First-principles data

Q: What does r²SCAN give for a TaN/ZnTe(110) Schottky junction?
A: The interface energy is 0.82 J m-2.

Q: What does r²SCAN give for barium platinum gallium boride (Ba2Pt6GaB) in R-3m?
A: The electric field gradient V_zz at B is 0.01 ×10²¹ V/m².

Task: estimate the r²SCAN+SOC result for the Y-Fe-Ni compound Y2Fe3Ni in R-3m.
Answer: Y orbital magnetic moment (spin quantization axis along c) -0.006 Bohr magnetons, Fe orbital magnetic moment (spin quantization axis along c) 0.055 Bohr magnetons, Y orbital moment for magnetization along the a axis -0.009 Bohr magnetons and Fe orbital moment for magnetization along the a axis 0.054 Bohr magnetons

Q: What does r²SCAN give for strontium cobalt copper nitride (Sr2CoCuN) in P4/mmm?
A: The critical temperature for antiferromagnetic order is 286 K, the energy width of the spin-wave spectrum is 580 meV and the fastest spin-wave speed is 290 km s⁻¹.

Q: What does r²SCAN give for the Ba-Mg-Zn compound BaMgZn in P-62m?
A: The electric field gradient V_zz at Ba is 4.10 ×10²¹ V/m², the EFG asymmetry parameter η at the Ba site is 0.17, the Ba NQCC (absolute value) is 23.4 MHz and the highest Ba NQR frequency is 11.8 MHz.

Task: estimate the r²SCAN with HSE06 band edges result for Nb on Ti's site in In2Ti2O7 in C2/m (remark: further charges may be stable).
Answer: donor ionization energy (+/0) 0.73 eV

Q: What does r²SCAN+rVV10 give for Pna21 LiB3O5(210) on a P41212 SiO2(101) substrate?
A: The work of interfacial separation is 1.76 J m-2 and the interface dipole Δ is 0.38 eV.

Task: estimate the r²SCAN result for Sr2InGaS5 in Cmc21.
Answer: rms displacement u_rms of Sr along [100] at T = 298 K 0.088 Å, Sr rms displacement from equilibrium along b, ⟨u_b²⟩^(1/2), at 298 K 0.121 Å, r.m.s. amplitude of thermal vibration of Sr along the c-axis at T = 298 K 0.117 Å, rms displacement u_rms of In along [100] at T = 298 K 0.087 Å, In rms displacement from equilibrium along b, ⟨u_b²⟩^(1/2), at 298 K 0.125 Å and r.m.s. amplitude of thermal vibration of In along the c-axis at T = 298 K 0.106 Å

Task: estimate the HSE result for a C-on-O substitution adjacent to an Al-on-Si substitution in quartz (SiO2) in P3221.
Answer: magnetic moment (q = -2) 1 Bohr magnetons

Q: What does r²SCAN+rVV10 and r²SCAN give for thallium yttrium telluride (TlYTe2) in R-3m?
A: The electron polaron mass is 1.0 m₀.

Task: estimate the r²SCAN+rVV10 and r²SCAN result for SmSI in R-3m.
Answer: dimensionless Fröhlich coupling strength for electrons 3.06, polaronic binding energy of a conduction electron 78 meV and electron polaron mass 3.9 m₀

Task: estimate the r²SCAN+rVV10 result for PuNCl in R-3m.
Answer: computed energy gap 0.56 eV

Task: estimate the r²SCAN with HSE06 band edges result for O vacancy in ferroelectric LiNbO3 in R3c (remark: further charges may be stable).
Answer: (2+/+) double donor level below the conduction band 0.83 eV

Q: What does r²SCAN with HSE06 band edges give for a Ce-on-Li substitution in lithium uranium oxide (Li4UO5) in I4/m (remark: further charges may be stable)?
A: The (2+/+) double donor level above the valence band is 2.54 eV and the (2+/+) double donor level below the conduction band is 1.50 eV.

Task: estimate the HSE06+SOC result for positive charge carriers (holes) in barium zinc sulfide (Ba2ZnS3) in Pnma.
Answer: S at carrier concentration 1e+21 cm⁻³ and T = 300 K 46 μV/K

Task: estimate the r²SCAN+SOC result for nickel chromium selenide (NiCrSe4) in C2/m.
Answer: orbital moment μ_L of Cr with magnetisation parallel to [302] -0.010 Bohr magnetons and orbital magnetic moment of chromium with spins along the b axis -0.016 Bohr magnetons

Q: What does r²SCAN give for strontium tungsten nitride (SrWN3) in P1?
A: The √⟨u²⟩ per Cartesian component for Sr at 298 K is 0.083 Å, the √⟨u²⟩ per Cartesian component for W at 298 K is 0.058 Å and the √⟨u²⟩ per Cartesian component for N at 298 K is 0.083 Å.

Task: estimate the r²SCAN result for the Mn-Ir compound MnIr2 in Pnma.
Answer: EFG asymmetry parameter η at the Mn site 0.08

Q: What does r²SCAN+SOC give for Sb2S3 in P-1?
A: The undoped Seebeck coefficient along the best-conducting direction at 900 K is -793 μV/K, the undoped Seebeck coefficient along the second-best conducting direction at 900 K is -110 μV/K and the S (undoped, third-best conducting axis, 900 K) is 166 μV/K.

Task: estimate the r²SCAN with HSE06 band edges result for a Gd-on-Tb substitution in rubidium terbium yttrium oxide (Rb2TbYO4) in P-3m1 (growth conditions giving the lowest defect formation energy).
Answer: midgap formation energy 0.01 eV

Q: What does r²SCAN+rVV10 give for AcAsSe in P4/nmm?
A: The energy above the convex hull is 89 meV/atom.

Q: What does r²SCAN+rVV10 with HSE06 band edges give for a P21/m Bi2In4S9(101)/P21/m In6S7(101) junction (remark: this method missed its lab check)?
A: The CBO (film relative to the substrate) is 0.27 eV.

Task: estimate the r²SCAN result for the Sr-Mg-Pt-Zn compound SrMg2PtZn in I4mm.
Answer: electric field gradient V_zz at Pt -14.7 ×10²¹ V/m² and EFG asymmetry parameter η at the Pt site 0.00

Q: What does r²SCAN give for manganese cobalt silicide (MnCoSi2) in P4/mmm?
A: The mean spins by Hirshfeld partitioning (Co) is 0.30 μB.